Simulation summary

gallium arsenide (GaAs), vacancy on the gallium sublattice (V_Ga), charge -1, spin 1, about C3v symmetry, nucleus: As with 4 Ga at 2.45 to 2.48 Å, 4.13 Å from the atom with the most spin, mean of 6 alike by PBEsol on HSE06 geometries (remark: probably depends on the cell's size) -> arsenic-75 quadrupolar coupling constant C_Q 9.53 MHz, atomic spin population (Voronoi partitioning) 0.041 electrons